Y<sub>3</sub>GaN [Cmcm]; r2SCAN; quadrupole coupling size (N) 0.120 MHz; highest NQR line (N) 0.118 MHz
Sr<sub>5</sub>LaMg<sub>6</sub> [Immm]; r2SCAN; states at the Fermi level per eV per atom of its element (Sr 4d) 0.94; states at the Fermi level per eV per atom of its element (La 5d) 1.90; states at the Fermi level per eV per atom of its element (La 4f) 0.15
NiCoSb<sub>2</sub>S<sub>2</sub> [P2<sub>1</sub>]; HSE06; calculated gap of one spin 1.86 eV
Ca<sub>2</sub>ScUO<sub>6</sub> [P2<sub>1</sub>/c]; r2SCAN+U shifted to the HSE06 gap; onset of direct absorption at 1 per μm 5.53 eV; calculated onset above band gap 1.64 eV; onset of direct absorption at 10 per μm 5.76 eV; direct absorption at 589 nm 0.00 per μm; efficiency of an ideal solar cell 0.5 μm thick by direct absorption 0.0 %